When CCHCHC adsorbed on the Si-terminated C54 TiSi<sub>2</sub>(111) surface is calculated with rev-vdW-DF2 (remark: the surface itself rearranges), the shortest interfacial C–Si bond, adsorbate C to surface Si is 1.84 Å, the shortest interfacial C–Ti bond, adsorbate C to surface Ti is 2.24 Å, the longest intra-adsorbate C-C bond length is 1.47 Å and the r(C–H) within the adsorbate is 1.09 Å.